First-principles data

hcp Tc [P6_3/mmc], (0001) face, t_film = 4.4 Å
functional: DFT-PBE
surface energy: 2.24 J/m^2